| Compound | System | Method | Remark | Result |
|---|---|---|---|---|
| reaction Ru(EtCp)* → Ru(cyclo[C(CHCH3)CHCHCHCH])* + H* on Ru(10-11) | - | harmonic transition-state theory on rev-vdW-DF2 | this method missed its lab check on barriers; an adsorbate's ring lies on the surface, and has nearly left its metal | log10(k_rev/s⁻¹) at 300 °C, per site at unit coverages 3.8 |
| reaction SiC(CH3)(NCH3)2* → Me-amd* + Si* on Ni/Si-terminated NiSi(010) (axes b < a < c) | Me-amd: N,N'-dimethylacetamidinate | harmonic transition-state theory on RPBE//rev-vdW-DF2 | - | log10(k_rev/s⁻¹) at 300 °C, per site at unit coverages -0.3 |
| CH3C(CH2)CH2* → CH3C(CH)CH2* + H* step on the (101) face of Al/Cu-terminated θ-CuAl2 | - | harmonic transition-state theory on optB88-vdW//rev-vdW-DF2 | the same calculation in rev-vdW-DF2 missed its lab check on barriers | log10(k_rev/s⁻¹) at 300 °C, per site at unit coverages 4.0 |
| RhH(CO)4* dissociation to Rh(CO)4* + H* at the (111) surface of rhodium | - | harmonic transition-state theory on r²SCAN+rVV10//rev-vdW-DF2 | the same calculation in rev-vdW-DF2 missed its lab check on barriers; a ligand is bound by another atom than usual; it probably has a faster way to split; the slab's lower magnetic state isn't used | log10(k_rev/s⁻¹) at 300 °C, per site at unit coverages 5.4 |
| the reaction Al(EtCp)(CH3)2* → Al(CH3)2* + (EtCp)* on Al/Ru-terminated RuAl(110) | - | harmonic transition-state theory on RPBE//rev-vdW-DF2 | further bonds break past the saddle | log10(k_rev/s⁻¹) at 300 °C, per site at unit coverages 5.7; log10 of the reaction probability per incident gas molecule at 300 °C -1.8 |
| WO2Cl2(ads) → WO2Cl(ads) + Cl(ads) on WSi2(112) (tetragonal, Si termination, O precoverage 12.9 nm⁻²) | 1.24 nm² cell | harmonic transition-state theory on RPBE//rev-vdW-DF2 | the surface itself rearranges; the layer rearranges into a higher form than its reference, and a lower one may exist; may include a further rebuilding of the surface | log10(k_rev/s⁻¹) at 300 °C, per site at unit coverages -1.3 |
| the reaction C2* → 2 C* on Ru/Si-terminated CsCl-type RuSi(110) precovered with 12.3 Si per nm² | 0.97 nm² cell | harmonic transition-state theory on r²SCAN+rVV10//rev-vdW-DF2 | the same calculation in rev-vdW-DF2 missed its lab check on clean surfaces' barriers; the saddle has no imaginary mode on a rigid slab | log10(k_rev/s⁻¹) at 300 °C, per site at unit coverages -1.0 |
| W(CH3)6* dissociation to W(CH2)(CH3)5* + H* at the (110) surface of tungsten | - | harmonic transition-state theory on rev-vdW-DF2 | this method missed its lab check on barriers | log10(k_rev/s⁻¹) at 300 °C, per site at unit coverages -17.2 |
| H transfer to the surface (SiHI2* → SiI2* + H*) on the Si-terminated Mo3Si(110) slab with a preadsorbed N layer of 14.8 atoms nm⁻² | 1.35 nm² cell | harmonic transition-state theory on RPBE//rev-vdW-DF2 | the surface itself rearranges; the layer rearranges into a lower form than its reference; the layer has a lower arrangement that the search missed; counts from the reactant's rearranged layer; the top may be too high, as its layer is in a higher form than the reactant's; may include a further rebuilding of the surface; the products may have a lower form, or attract | log10(k_rev/s⁻¹) at 300 °C, per site at unit coverages 13.1 |
| reaction AlH(CH3)2* → AlH(CH3)* + CH3* on Al/Sc-terminated Al3Sc(111) precovered with 2.5 (MeCp) per nm² | 2.03 nm² cell | harmonic transition-state theory on rev-vdW-DF2 | this method missed its lab check on clean surfaces' barriers; the surface itself rearranges; may include a further rebuilding of the surface | log10(k_rev/s⁻¹) at 300 °C, per site at unit coverages 7.0; log10 of the reactive sticking coefficient at 300 °C, neglecting site blocking by the layer -0.5 |
| H loss from adsorbed CoH(PF3)4 to give Co(PF3)4* and H* on the Co/Si termination of CoSi(100) after preadsorption of 5.1 P atoms nm⁻² | 1.56 nm² cell | harmonic transition-state theory on optB88-vdW//rev-vdW-DF2 | the same calculation in rev-vdW-DF2 missed its lab check on clean surfaces' barriers; the surface itself rearranges | log10(k_rev/s⁻¹) at 300 °C, per site at unit coverages 9.6 |
| H2O* → OH* + H* on Mo(110) precovered with 12.5 CO/nm² | 1.12 nm² cell | harmonic transition-state theory on RPBE//rev-vdW-DF2 | - | log10(k_rev/s⁻¹) at 300 °C, per site at unit coverages 1.6 |
| reaction ScCp3* → ScCp2* + (Cp)* on Sc/Si-terminated ScSi(010) (axes c < a < b) | - | harmonic transition-state theory on optB88-vdW//rev-vdW-DF2 | the same calculation in rev-vdW-DF2 missed its lab check on barriers; only an estimate, as no saddle converged | log10(k_rev/s⁻¹) at 300 °C, per site at unit coverages 3.4; log10 of the reaction probability per incident gas molecule at 300 °C 0.0 |
| reaction Hf(MeCp)2(NH)* → Hf(MeCp)2* + NH* on Hf/N-terminated HfN(100) | - | harmonic transition-state theory on r²SCAN+rVV10//rev-vdW-DF2 | the same calculation in rev-vdW-DF2 missed its lab check on barriers; the barrier may be far too high, as the path may not begin at the reactant's lowest pose | log10(k_rev/s⁻¹) at 300 °C, per site at unit coverages 7.4 |
| the reaction MoH2Cp2* → MoH2(cyclo[CCHCHCHCH])(Cp)* + H* on Mo/Si-terminated tetragonal MoSi2(110) | - | harmonic transition-state theory on optB88-vdW//rev-vdW-DF2 | the same calculation in rev-vdW-DF2 missed its lab check on barriers; an adsorbate's ring lies on the surface, and has nearly left its metal | log10(k_rev/s⁻¹) at 300 °C, per site at unit coverages 3.2 |
| bond-breaking step that turns adsorbed CHN(CH)CHCHN into adsorbed CHN(C)CHCHN plus hydrogen adatom on Co/Si-terminated CoSi2(110) | - | harmonic transition-state theory on r²SCAN+rVV10//rev-vdW-DF2 | the same calculation in rev-vdW-DF2 missed its lab check on barriers; the surface itself rearranges | log10(k_rev/s⁻¹) at 300 °C, per site at unit coverages 5.9 |